Computed values

ordered Si0.5Ge2.5N4 [#6], +1.5% equibiaxial strain in (001)
functional: GGA-PBEsol
remark: doubtful
hole mass (harmonic mean over directions): 1.460 m_e

LiAg3H4F8 [R-3m]
functional: DFT-LDA
remark: doubtful
hole mass (harmonic mean over directions): 7.391 m_e

SnSb2O6 [#146], +0.5% [11-20] uniaxial strain
functional: PBE+D3(BJ)
remark: doubtful
hole mass (harmonic mean over directions): 2.423 m_e

ordered In0.5Al0.5N [#156]
functional: GGA-PBEsol
hole mass (harmonic mean over directions): 0.400 m_e

LaNbN2Br2 [#25]
functional: PBE+D3(BJ)
remark: doubtful
hole mass (harmonic mean over directions): 0.934 m_e

RbAg3O2 [#164]
functional: GGA-PBE
hole mass (harmonic mean over directions): 0.778 m_e
elastic constant C11: 27.53 GPa
elastic constant C12: 16.39 GPa
elastic constant C13: 5.03 GPa
elastic constant C33: 9.95 GPa

Zr2GeSiO8 [I-4]
functional: GLLB-SC
hole mass (harmonic mean over directions): 1.864 m_e

ordered Ge0.375Si0.625 [#8], +3% axial strain along [100] at fixed cross-section
functional: DFT-LDA
remark: doubtful: the gap is so narrow that the bands may be inverted
hole mass (harmonic mean over directions): 0.162 m_e

ordered AlSe0.75S0.25 [#156]
functional: r²SCAN+D3(BJ)
hole mass (harmonic mean over directions): 0.548 m_e

ordered Mg0.5Cd0.5Se0.25Te0.75 [#42]
functional: WC
hole mass (harmonic mean over directions): 0.298 m_e

GaSe [#12]
functional: optB88-vdW
hole mass (harmonic mean over directions): 0.285 m_e
observed: GaSe (phase not stated): hole mass = 0.5 m_e (density-of-states, approximate value, p-type, Hall constant)

m-HfO2, at 6 GPa
functional: GLLB-SC
remark: doubtful
hole mass (harmonic mean over directions): 1.686 m_e